Computed values

CaHf2GeO7 (Cmcm, No. 63), O self-interstitial (O_{i}); r2SCAN, against HSE06's band edges; donor level below the CBM: 5.27 eV; acceptor ionization energy: 2.51 eV; ionization energy of the deepest defect level, measured from the nearer band edge: 2.93 eV
Ge3SiO8 (Cmmm), interstitial Cu; a hydrogen-like model (on r2SCAN's band mass) (remark: a hydrogen-like estimate); donor level below the CBM: 0.03 eV
MgZn3O4 (Cm, No. 8), interstitial F (F_{i}); r2SCAN, against HSE06's band edges; donor level below the CBM: 2.01 eV; ionization energy of the deepest defect level, measured from the nearer band edge: 1.06 eV; acceptor ionization energy: 1.06 eV
AgAlGe2S4 (P21/c, No. 14), Ga on the Ge site (GaGe); r2SCAN+rVV10, against HSE06's band edges; donor level below the CBM: 1.26 eV; acceptor ionization energy: 1.32 eV; ionization energy of the deepest defect level, measured from the nearer band edge: 1.26 eV
HgBe2Te3 (Pmn21, No. 31), interstitial H (H_{i}); r2SCAN+rVV10, against HSE06's band edges; donor level below the CBM: 1.30 eV; acceptor ionization energy: 0.25 eV; ionization energy of the deepest defect level, measured from the nearer band edge: 0.25 eV; E_f(H_i⁺, E_F = E_VBM): 1.49 eV
Li3VO4 (Pmn21), interstitial H; r2SCAN, against HSE06's band edges; donor level below the CBM: 1.65 eV; acceptor ionization energy: 5.06 eV; ionization energy of the deepest defect level, measured from the nearer band edge: 1.65 eV; formation energy of H_i⁺ at the VBM relative to H2 gas: -2.02 eV
Ga3Al5O12 (R3, No. 146), interstitial Li (Li_{i}); r2SCAN, against HSE06's band edges; donor level below the CBM: 0.27 eV; ionization energy of the deepest defect level, measured from the nearer band edge: 0.27 eV
BeAl2SbAsTe (P3m1), interstitial H; r2SCAN+rVV10, against HSE06's band edges; donor level below the CBM: 1.16 eV; E_f(H_i⁺, E_F = E_VBM): 1.64 eV
rock-salt YN (Fm-3m), interstitial H; a hydrogen-like model (on r2SCAN's band mass) (remark: a hydrogen-like estimate); donor level below the CBM: 0.00 eV; ionization energy of the deepest defect level, measured from the nearer band edge: 0.00 eV
YAlO3 (Pnma), interstitial Ni; r2SCAN, against HSE06's band edges; donor level below the CBM: 2.98 eV; acceptor ionization energy: 6.59 eV; ionization energy of the deepest defect level, measured from the nearer band edge: 2.98 eV
YCu2ScTeSe3 (Pm, No. 6), interstitial H (H_{i}); r2SCAN, against HSE06's band edges; donor level below the CBM: 1.11 eV; acceptor ionization energy: 0.18 eV; ionization energy of the deepest defect level, measured from the nearer band edge: 0.18 eV; E_f(H_i⁺, E_F = E_VBM): 1.48 eV
GeS2 (Ibam, No. 72), P on the S site (PS); r2SCAN+rVV10, against HSE06's band edges; donor level below the CBM: 1.85 eV; acceptor ionization energy: 2.06 eV; ionization energy of the deepest defect level, measured from the nearer band edge: 1.18 eV; peak position of the acceptor luminescence band: 1.73 eV; defect capture barrier E_b (classical): 2.32 eV